Simulation summary

Within r²SCAN, Be₂GeN₄Si (I4̄) is found to have a mass per unit volume of 4.13 g/cm3, a decomposition energy (negative if stable) of 7 meV/atom and a cohesion energy of 5.47 eV/atom. 1T-niobium(IV) telluride(0001) was studied in RPBE, where its DFT (RPBE) adsorption energy for H* equals 0.77 eV, its DFT-RPBE OH adsorption energy equals 1.61 eV and its RPBE adsorption energy difference ΔE_H − ΔE_OH equals -0.83 eV. CoNi7Si8 (P-1) was studied in r2SCAN+rVV10, where its atomic volume equals 11.8 Å3/atom. Within r²SCAN, intermetallic Ca₂Mg₂Ga₁₅(101̄1) (R3̄m) (remark: perhaps lowered by a distortion) is found to have a surface energy σ of 0.54 J/m2. Within HSE06, Ge₂MnO₆ (P4₂/mnm) (remark: the magnetic order is undecided) is found to have a net spin moment of 0.00 Bohr magnetons per atom. Within r²SCAN, Ra₄CoO₆ (radium cobalt oxide) (R3̄c) is found to have a heat of formation of -2.17 eV/atom. Ba₂O₆SrTe (R3̄) was studied in an estimate of Ce³⁺'s light (r2SCAN+U ΔSCF and a learned potential's force constants, scaled to measurement), where its est. Ce(III) 5d-to-4f transition energy in emission equals 2.95 eV. Within r2SCAN+U, the (110) surface of CaNiGe2O6 (C2/c) is found to have a surface energy σ of 0.93 J/m2.